Simulation summary

We ran r2SCAN meta-GGA on monoclinic Ga2In4PAs5 in Pm and found that its cell parameter a is 7.271 Å, its b lattice parameter is 4.187 Å, its unit-cell edge length c is 10.27 Å and its conventional unit cell angle β is 90.19 deg.

We ran r2SCAN meta-GGA on the Ba_{Sr} defect in orthorhombic SnSrO3 in Imma (with 25% barium) and found that its cell parameter a is 5.762 Å, its b lattice parameter is 8.114 Å, its unit-cell edge length c is 5.799 Å, its ⟨d⟩ from the doped site to its 5 NNs is 2.724 Å and its volume change per atom is 1.653 %.

When orthorhombic ZnBe3S2Se2 in Cmm2 is calculated with r2SCAN meta-GGA, the cell parameter a is 7.271 Å, the b lattice parameter is 7.294 Å and the unit-cell edge length c is 5.146 Å.

We ran r2SCAN meta-GGA on Ca substituting for Mo in wolframite-type NiMoO4 in P2/c (12.5% Ca) (remark: not the ground state) and found that its cell parameter a is 4.551 Å, its b lattice parameter is 5.613 Å, its unit-cell edge length c is 4.916 Å, its ⟨d⟩ from the doped site to its 6 NNs is 2.266 Å and its volume change per atom is -0.228 %.

When tetragonal AuCs5O2Te in P4/mmm is calculated with r2SCAN meta-GGA, the cell parameter a is 6.001 Å, the unit-cell edge length c is 9.820 Å, the D_calc is 4.795 g/cc, the ⟨dNN⟩ is 2.775 Å and the mean interatomic distance between gold and its 2 nearest neighbouring atoms is 2.010 Å.

We ran HSE06 hybrid DFT on the Sb_{Bi} defect (site 1 of 2) in orthorhombic Bi3AsS6 in Cmc21 (with 8.33% antimony) (remark: doubtful: the cells may differ in a second way, such as a distortion that only some of them made, so their differences needn't come from the stated change) and found that its cell parameter a is 10.90 Å, its b lattice parameter is 13.94 Å, its unit-cell edge length c is 7.080 Å, its ⟨d⟩ from the doped site to its 7 NNs is 3.100 Å and its volume change per atom is 1.835 %.

We ran r2SCAN meta-GGA on Cu substituting for Zn (site 1 of 2) in Zn2SnSiAs4 in I-4 (1 in 8) and found that its cell parameter a is 5.702 Å, its unit-cell edge length c is 11.40 Å, its ⟨d⟩ from the doped site to its 4 NNs is 2.370 Å and its volume change per atom is -0.771 %.

When orthorhombic Pt2YSi in Pnma is calculated with r2SCAN meta-GGA, the cell parameter a is 7.311 Å, the b lattice parameter is 6.926 Å, the unit-cell edge length c is 5.511 Å, the D_calc is 12.07 g/cc, the ⟨dNN⟩ is 2.594 Å and the separation of the closest pair of atoms is 2.472 Å.

We ran r2SCAN meta-GGA on the Ta_{Sc} defect (site 1 of 2) in monoclinic SnSc6Se5 in C2/m (site fraction 1/24) and found that its cell parameter a is 6.748 Å, its b lattice parameter is 11.80 Å, its unit-cell edge length c is 6.776 Å, its ⟨d⟩ from the doped site to its 6 NNs is 2.792 Å and its volume change per atom is -0.245 %.

We ran r2SCAN meta-GGA on the Ga_{Si} defect in orthorhombic AgSr2GeSi2 in Fmmm (site fraction 1/8) and found that its cell parameter a is 8.584 Å, its b lattice parameter is 9.221 Å, its unit-cell edge length c is 14.85 Å, its ⟨d⟩ from the doped site to its 3 NNs is 2.468 Å and its volume change per atom is 0.559 %.

We ran r2SCAN meta-GGA on K2NiF4-type CoK2F4 in I4/mmm and found that its cell parameter a is 4.049 Å, its unit-cell edge length c is 12.98 Å, its D_calc is 3.327 g/cc, its ⟨dNN⟩ is 2.185 Å and its separation of the closest pair of atoms is 2.010 Å. In the lab, it shows a = 4.074, c = 13.08 Å (tetragonal) and a density of 3.22 g/cm³.

When the Pb_{Ge} defect in lonsdaleite Ge (site fraction 1/48) is calculated with r2SCAN meta-GGA, the cell parameter a is 4.015 Å, the unit-cell edge length c is 6.623 Å, the ⟨d⟩ from the doped site to its 4 NNs is 2.650 Å and the volume change per atom is 1.466 %.